First-principles data

r2SCAN on r2SCAN+rVV10 geometries run on clean (-111) face of HfO2 in the monoclinic phase, surface Hf atom (bonded to 6 O, and to N of the adsorbate; 0.9 Å below the adsorbate-free surface's top heavy atom; one of 3 alike) beside the adsorbed product of the step HfCp(NMe2)3 → Hf(C5H5)(NMe2)2* + NMe2*, surface coverage 0.76 nm⁻² (remark: the product may have lower forms) finished: Bader charge of Hf (ground state) = 2.62 e, Bader charge of Hf (with the core hole, counting its charge) = 2.74 e, range of the initial-state Hf 4f7/2 shifts over the like atoms (highest less lowest) = 0.20 eV